r2SCAN run on cubic LaAlO3 (Pm-3m), neutral Al vacancy, Al-rich finished: formation energy E_f = 13.00 eV
r2SCAN run on monoclinic Y6N5 (C2/m), v_Y⁰, 8j, frac. coords. 0.24 0.17 0.25, μ_Y at the Y-rich limit finished: formation energy E_f = 3.89 eV